Computed values

* intermetallic Mg₃Zn₂In in P4/mmm, no. 123, (110)-oriented surface, 4.6 Å thick: PBEsol surface formation energy 0.75 J m⁻²
* barium platinum silicide (Ba₂PtSi) in R3m, no. 160, (112̄0)-oriented surface, 4.3 Å thick: BEEF-vdW (remark: doubtful) density of states within about 0.2 eV of the Fermi energy 0.976 states/eV per atom
* calcium magnesium nickel germanide (CaMgNiGe₂) in I4̄m2, no. 119, Zr replacing Ca, sublattice concentration 1/5: HSE06 density of states within about 0.4 eV of the Fermi energy 0.234 states/eV per atom
* CaZrO3 in Cmcm: HISS calculated minimum direct energy gap 5.651 eV
* rubidium cobalt iodide (Rb₂CoI₄) in P2₁/m, no. 11: PBEsol+SOC maximum local spin moment 2.260 Bohr magnetons, maximum absolute site-resolved orbital moment m_orb 0.205 Bohr magnetons
* hafnium zirconium nitride (HfZrN₂) in P6̄m2, no. 187: r2SCAN+D3(BJ) density of states within about 0.4 eV of the Fermi energy 0.241 states/eV per atom
* manganese bismuth oxide (MnBiO₄) in I4₁/amd, no. 141, (110)-oriented surface, 7.7 Å thick: PBEsol E_vac − EF 5.60 eV
* intermetallic RhPd₃ in Pm3̄m, no. 221, neutral Pd vacancy, 32-site supercell, μ_Rh at the Rh-rich limit: r2SCAN+SOC ΔEf 1.43 eV
* intermetallic Zr₅TaZn₄ in P4/mmm, no. 123, (110)-oriented surface, 9.4 Å thick: r2SCAN+D3(BJ) E_vac − EF 4.03 eV
* intermetallic MnFe₂PdNi₂ in P4mm, no. 99: MACE-MPA-0 (machine-learned potential) atomic volume 12.7 Å3/atom
* magnesium cadmium zinc sulfide (Mg₂Cd₂ZnS₅) in Imm2, no. 44: HSE06 formation energy -1.13 eV/atom
* AgBSe₂, (110) thin film, approximately 8 Å thick, indexed in the unit cell of the ordered structure: PBEsol a 6.117 Å, b 6.117 Å, average nearest-neighbor distance ⟨dNN⟩ 2.145 Å, z_max − z_min of the atomic positions 7.390 Å
* sodium gold iodide (NaAuI₃) in C2/m, no. 12: TPSS (remark: doubtful: it includes the strain energy of another functional's geometry) formation energy -0.58 eV/atom
* cesium potassium iridium hydride (Cs₂KIrH₆) in Fm3̄m, no. 225, neutral K on the Cs site, 40-atom host supercell: HSE06 calculated widest DOS gap near the Fermi level EF 3.972 eV, calculated occupied-unoccupied gap 3.972 eV
* L12 Fe3Ni in Pm-3m, (111) surface, 4.0 Å film: EAM (force field) surface formation energy 1.61 J m⁻²
* scandium titanium nitride (ScTi₂N₂) in Immm, no. 71: MS1 (remark: doubtful: it includes the strain energy of another functional's geometry) formation energy -1.55 eV/atom